formula, case, theory, remark, "transition-state energy relative to that on the clean surface, both referenced to the gas phase [eV]"
reaction NiCp(NO)* → Ni(Cp)* + NO* on Ni/Si-terminated NiSi(111) precovered with 7.8 Ni per nm², 1.16 nm² cell, r2SCAN+rVV10//rev-vdW-DF2, the same calculation in rev-vdW-DF2 missed its lab check on clean surfaces' barriers; it binds differently on the clean surface, -0.37